Simulation summary

CuMn (P4/mmm, no. 123) was studied in r2SCAN, where its net magnetic moment μ equals 0.00 μ_B/atom.

Within r2SCAN, FeGaTa$_{4}$ (P4/mmm, no. 123) is found to have a net magnetic moment μ of 0.00 μ_B/atom.

B$_{2}$CLaRh$_{2}$ (I4/mmm, no. 139) was studied in r2SCAN, where its net magnetic moment μ equals 0.00 μ_B/atom.

Cu$_{9}$Ge$_{4}$Sr (I4/mcm, no. 140) was studied in r2SCAN, where its net magnetic moment μ equals 0.00 μ_B/atom.

Within HSE06, MgTa2O6 (P42/mnm) is found to have a net magnetic moment μ of 0.00 μ_B/atom.

Hg2SiS4 (I-42m) was studied in HSE06, where its net magnetic moment μ equals 0.00 μ_B/atom.

Within r2SCAN, OSiY$_{3}$ (Pnma, no. 62) (remark: the magnetic order is undecided) is found to have a net magnetic moment μ of 0.20 μ_B/atom.

Pd$_{2}$Y$_{3}$ (R-3, no. 148) was studied in LDA, where its net magnetic moment μ equals 0.00 μ_B/atom.

Within r²SCAN+rVV10, K$_{2}$O$_{4}$W (C2/m, no. 12) is found to have a net magnetic moment μ of 0.00 μ_B/atom.

ClGeH$_{3}$ (Cmc2$_{1}$, no. 36) was studied in optB86b-vdW, where its net magnetic moment μ equals 0.00 μ_B/atom.

Within r²SCAN+rVV10, Ba2Cu2ThS5 (C2/m) is found to have a net magnetic moment μ of 0.00 μ_B/atom.

AlTe (R3m, no. 160) was studied in HSE06+D3, where its net magnetic moment μ equals 0.00 μ_B/atom.

Within HSE06, AgGaS$_{5}$Zn$_{3}$ (P1, no. 1) is found to have a net magnetic moment μ of 0.00 μ_B/atom.

CoPt2Al4 (R-3m) was studied in PBEsol, where its net magnetic moment μ equals 0.00 μ_B/atom.

NTi$_{3}$Zr (Cmcm, no. 63) was studied in r2SCAN (remark: the magnetic order is undecided), where its net magnetic moment μ equals 0.02 μ_B/atom.

K$_{3}$Mo$_{2}$NaO$_{8}$ (C2/c, no. 15) was studied in r²SCAN+rVV10, where its net magnetic moment μ equals 0.00 μ_B/atom.

Within r²SCAN+rVV10, hexagonal ILi is found to have a net magnetic moment μ of 0.00 μ_B/atom.

Within r2SCAN, InIrLiMg (F-43m, no. 216) is found to have a net magnetic moment μ of 0.00 μ_B/atom.

AgAuPd$_{2}$ (R3m, no. 160) was studied in r2SCAN, where its net magnetic moment μ equals 0.00 μ_B/atom.

Lu4S3 (R-3m) was studied in r²SCAN+rVV10, where its net magnetic moment μ equals 0.00 μ_B/atom.